According to DD-PBE0 on HSE06 geometries, the tantalum–hydrogen complex (Ta(Hf)–H(i)) in HfO2 [Pca21] (spin-1/2 center with charge -1 and roughly C1 symmetry) (remark: the electron may be partly the host's own) has a total hydrogen spin population of 0.05 electrons, a total hafnium spin population of 0.06 electrons, a total oxygen spin population of 0.23 electrons and a total tantalum spin population of 0.66 electrons. According to hybrid DFT (HSE06), the titanium–hydrogen complex (Ti(Hf)–H(i)) in zircon-type HfSiO4 (spin-1/2 center with charge 0 and roughly C1 symmetry) has a total hydrogen spin population of 0.01 electrons, a total hafnium spin population of 0.00 electrons, a total oxygen spin population of 0.07 electrons, a total silicon spin population of 0.01 electrons and a total titanium spin population of 0.92 electrons. According to DD-PBE0 on HSE06 geometries, the magnesium–hydrogen complex (Mg(Hf)–H(i)) in HfZrO4 [Pc] (polar orthorhombic polymorph, (001) planes occupied alternately by hafnium and zirconium, defect with net charge 0, electron spin 1/2 and symmetry close to C1) (remark: this charge is never the stable one) has a total hydrogen spin population of 0.00 electrons, a total hafnium spin population of -0.01 electrons, a total magnesium spin population of -0.01 electrons, a total oxygen spin population of 1.03 electrons and a total zirconium spin population of -0.02 electrons.